First-principles data

We ran PBEsol on a (11-20) surface slab of TaN (slab thickness of about 9 Å) and found that its work function φ is 4.49 eV. When hexagonal PbTi3 (0001) in P6_3/mmc (4.7 Å thin film) is calculated with EAM (force field), the specific surface energy is 0.79 J/m². We ran EAM (force field) on trigonal Al3Cu2 (0001) in P-3m1 (10.0 Å thin film) and found that its specific surface energy is 0.99 J/m². When B3 ZnO (110) (6.5 Å thin film) is calculated with HSE06@PBE, the calculated lowest direct bandgap is 2.949 eV. Experimentally, bulk ZnO (zinc blende, F-43m) has a band gap of 3.27 eV.